Simulation summary

GGA-PBEsol gives S substituting for Se in rhombohedral AgCu$_8$Se$_6$ (space group R$\bar{3}$, no. 148) (1 out of 12) a density of states within about 0.4 eV of the Fermi level of 0.503 states/eV per atom. r²SCAN gives Sb substituting for Sn in rhombohedral ordered Sn$_{0.25}$Ge$_{0.75}$Te (space group R3m, no. 160) (1 out of 4) a lattice constant a of 8.480 Å, a lattice constant c of 11.43 Å, a mean distance from the doped site to its 6 nearest neighbours of 3.105 Å and a change in volume per atom of -0.248 %. LDA predicts that a neutral Au vacancy in AuAg2 (space group I4/mmm) (27-atom cell, Au-rich) (remark: doubtful: it includes the strain energy of another functional's geometry) has a defect formation energy of 1.51 eV. r²SCAN+SOC predicts that trigonal ordered In$_{0.5}$Al$_{0.5}$P$_{0.5}$Sb$_{0.5}$ (space group P3m1, no. 156) has a density of states within about 0.4 eV of the Fermi level of 0.068 states/eV per atom. DD-PBE0 predicts that Te substituting for P in triclinic MgP$_2$H$_{10}$O$_{10}$ (space group P$\bar{1}$, no. 2) (1 out of 4) has a calculated gap between filled and empty levels of 4.569 eV, a net spin moment of the cell of 1 μB and a largest spin moment on one atom of 0.104 μB. GGA-PBEsol gives orthorhombic AuAg$_4$Sn (space group Amm2, no. 38) a lowest optical phonon at the zone centre (negative if imaginary) of 57.60 cm⁻¹. HSE predicts that the neutral C vacancy (next to 4 Si) in triclinic ordered Sn$_{1.5}$Si$_{2.5}$Ge$_3$C (space group P1, no. 1) (simulation box of 32 atoms) has a calculated gap between filled and empty levels of 0.000 eV. r²SCAN+rVV10 predicts that the (010) surface of FeBi2HfO6 (space group P21/c) (12.0 Å film) has an ionization energy of 4.24 eV. GGA-PBEsol predicts that the (11$\bar{2}$0) surface of rhombohedral Sc$_2$Au$_4$ZnGa (space group R$\bar{3}$m, no. 166) (9.2 Å thick film) has a surface energy of 1.15 J/m2. r²SCAN+SOC gives Ru substituting for Al (site 2 of 2) in D022 VAl$_3$ (space group I4/mmm, no. 139) (1 out of 27) (remark: doubtful: it includes the strain energy of another functional's geometry) a substitution energy of 0.74 eV. GGA-PBEsol predicts that Sn substituting for Ge in monoclinic ordered Si$_{1.5}$Ge$_{0.5}$C (space group P2, no. 3) (1 out of 4) has a density of states within about 0.4 eV of the Fermi level of 0.123 states/eV per atom. TM gives orthorhombic V$_4$MoCr$_3$ (space group Pmmm, no. 47) a density of states within about 0.4 eV of the Fermi level of 1.006 states/eV per atom. MACE-MPA-0 (machine-learned potential) gives tetragonal Cu$_2$CoBr$_4$ (space group I$\bar{4}$2m, no. 121) a shear modulus (Hill average) of 9.11 GPa, a Young's modulus (Hill average) of 23.33 GPa, an elastic constant C11 of 27.60 GPa, an elastic constant C12 of 10.95 GPa, an elastic constant C13 of 14.94 GPa and an elastic constant C33 of 22.75 GPa. LDA gives the (11$\bar{2}$0) surface of hexagonal La$_2$NiCuGe$_2$ (space group P$\bar{6}$m2, no. 187) (8.3 Å thick film) (remark: doubtful: it includes the strain energy of another functional's geometry) a surface energy of 1.46 J/m2. r²SCAN+D3(BJ) gives the neutral Pt vacancy (9-fold site) in triclinic Pt$_2$GeSi$_2$ (space group P$\bar{1}$, no. 2) (30-atom supercell, elemental reference states) (remark: doubtful: it includes the strain energy of another functional's geometry) a defect formation energy of 2.88 eV. r²SCAN+rVV10 predicts that the (110) surface of tetragonal Ru$_3$Ir$_2$NiAl$_2$ (space group P4/mmm, no. 123) (5.8 Å thick film) has a density of states within about 0.2 eV of the Fermi level of 1.019 states/eV per atom.